At the r²SCAN level, triclinic WCuO4(110) (3.4-Å-thick slab) (remark: not the ground state) shows an E_vac − E_VBM of 7.4 eV.
According to LDA, a sheet of TeAsI (space group P21/m) (4 layers) has an E_vac − E_VBM of 5.4 eV.
At the TASK level, a two-dimensional crystal of Pt2TiHfSe8 (space group C2, No. 5) (1 layer thick) (remark: doubtful: the result may have an error that comes from the set-up or the analysis) shows an E_vac − E_VBM of 5.7 eV.
According to HISS+SOC, a two-dimensional crystal of InSb3S6 (space group P2_1/m, No. 11) (1 layer thick) has an E_vac − E_VBM of 6.4 eV.